Simulation summary

Within RPBE ΔSCF on r2SCAN+rVV10 geometries, an F atom (bonded to Ir of the surface) of the adsorbed product of the step MoF6 → MoF5* + F* on bare Ir(111) surface (surface concentration Γ = 0.98 nm⁻²) (remark: not checked against measurements; the product may have lower forms) is found to have a F 1s binding energy shift relative to F bonded to Mo in gas-phase MoF$_{6}$ (work function of the adsorbate-free surface added) of -5.69 eV. Within CCSD(T)//PBE0-D3(BJ), the gas-phase reaction CH3I → CH3 + I is found to have a bond dissociation enthalpy at 298 K of 231.2 kJ mol⁻¹. the reaction CuCl* → Cu* + Cl* on Al-terminated θ-CuAl2(001) precovered with 4.1 CH3 per nm² (lateral cell area: 1.46 nm²) was studied in harmonic transition-state theory on r2SCAN+rVV10//rev-vdW-DF2 (remark: the same calculation in rev-vdW-DF2 missed its lab check on clean surfaces' barriers; the surface itself rearranges; an adsorbed state may be short-lived; it may split as it lands; no saddle, as the path falls straight to the products), where its log10 of the rate constant of the forward reaction in s⁻¹ at 200 °C equals 10.9, its log10 of the rate constant of the forward reaction in s⁻¹ at 300 °C equals 11.2 and its log10 of the rate constant of the forward reaction in s⁻¹ at 400 °C equals 11.4. Zr on Mo's site in 3R-MoS2 (R3m) was studied in r2SCAN+rVV10 with HSE06 band edges, where its 0–0 transition energy for hole capture starting from charge state -2 equals 0.72 eV, its relaxation energy E$_{rel}$ (hole capture, initial charge -2) equals 0.02 eV and its PL band width W(300 K) for hole capture by the -2 state equals 0.07 eV.